Simulation summary

1. gaseous NF2Cl, name: chlorodifluoroamine: ωB97X-D3(BJ) zero-point energy 0.253 eV
2. gaseous SnCl2(NMe3)⁺, doublet, cation of: dichloro(trimethylamine)tin: ωB97X-D3(BJ) zero-point energy 3.450 eV
3. gaseous TaBr5⁻, doublet, anion of: tantalum pentabromide: ωB97X-D3(BJ) zero-point energy 0.103 eV, lowest harmonic wavenumber 14 cm-1, highest harmonic wavenumber 269 cm-1
4. gaseous Ta(OEt)3⁺, doublet, cation of: triethoxotantalum: ωB97X-D3(BJ) zero-point energy 5.784 eV
5. gaseous IrMe(CO)3, name: tricarbonyl(methyl)iridium: ωB97X-D3(BJ) zero-point energy 1.676 eV
6. gaseous HfCl4(C2H4), name: tetrachloro(ethylene)hafnium: ωB97X-D3(BJ) zero-point energy 1.604 eV
7. gaseous WSF3⁻, singlet, anion of: trifluorosulfidotungsten: ωB97X-D3(BJ) zero-point energy 0.205 eV, lowest harmonic wavenumber 96 cm-1, highest harmonic wavenumber 644 cm-1
8. gaseous SO(OH)⁻, singlet, anion of: hydroxooxosulfur: ωB97X-D3(BJ) zero-point energy 0.452 eV
9. gaseous InH2(OH2)⁺, singlet, cation of: aquadihydridoindium: ωB97X-D3(BJ) zero-point energy 1.023 eV, lowest harmonic wavenumber 293 cm-1, highest harmonic wavenumber 3878 cm-1
10. gaseous CoMe(CO)2⁺, doublet, cation of: dicarbonyl(methyl)cobalt: ωB97X-D3(BJ) (remark: a ground state's spin is unsure) zero-point energy 1.391 eV
11. gaseous MoO2(Me-amd)2⁻, doublet, rearranged, anion of: bis(N,N'-dimethylacetamidinato)dioxomolybdenum: ωB97X-D3(BJ) zero-point energy 7.339 eV
12. gaseous GeH3(SMe), name: (methanethiolato)germane: ωB97X-D3(BJ) zero-point energy 1.718 eV
13. gaseous TiH2F⁻, triplet, anion of: fluorodihydridotitanium: ωB97X-D3(BJ) zero-point energy 0.266 eV
14. gaseous TiH2F2⁺, doublet, rearranged, cation of: difluorodihydridotitanium: ωB97X-D3(BJ) zero-point energy 0.510 eV, lowest harmonic wavenumber 70 cm-1, highest harmonic wavenumber 4109 cm-1
15. gaseous WHCl4, name: tetrachlorohydridotungsten: ωB97X-D3(BJ) zero-point energy 0.366 eV, lowest harmonic wavenumber 72 cm-1, highest harmonic wavenumber 2140 cm-1
16. gaseous Sc(OMe)2, name: dimethoxoscandium: ωB97X-D3(BJ) zero-point energy 2.255 eV
17. gaseous GeH2(PH3)⁺, doublet, cation of: dihydrido(phosphine)germanium: ωB97X-D3(BJ) zero-point energy 1.155 eV, lowest harmonic wavenumber 128 cm-1, highest harmonic wavenumber 2571 cm-1
18. gaseous Zr(OtBu)2⁻, doublet, anion of: bis(tert-butoxo)zirconium: ωB97X-D3(BJ) zero-point energy 6.814 eV
19. gaseous ZrF(NMe2)2, name: bis(dimethylamido)fluorozirconium: ωB97X-D3(BJ) zero-point energy 4.503 eV
20. gaseous YMe2(OH)⁻, doublet, anion of: hydroxodimethylyttrium: ωB97X-D3(BJ) zero-point energy 2.106 eV
21. gaseous C2HF5⁻, doublet, much stretched, anion of: pentafluoroethane: ωB97X-D3(BJ) (remark: the ion is at best metastable) zero-point energy 0.866 eV, lowest harmonic wavenumber 58 cm-1, highest harmonic wavenumber 3270 cm-1
22. gaseous SnF2Br2⁺, doublet, cation of: dibromodifluorotin: ωB97X-D3(BJ) zero-point energy 0.156 eV, lowest harmonic wavenumber 78 cm-1, highest harmonic wavenumber 730 cm-1
23. gaseous ZnEt(nPr), name: ethyl(propyl)zinc: ωB97X-D3(BJ) zero-point energy 4.304 eV
24. gaseous PCl2(OEt)⁻, doublet, anion of: dichloro(ethoxy)phosphine: ωB97X-D3(BJ) zero-point energy 1.989 eV